First-principles data

SrPtSbAs [Pm]
functional: r2SCAN-L
electronic density of states near the Fermi level (within about 0.4 eV): 0.354 states/eV per atom

C₁₄H₁₈Ag₂Cl₄As₂ [C2/m, monoclinic]
functional: SCAN+rVV10
electronic density of states near the Fermi level (within about 0.4 eV): 0.074 states/eV per atom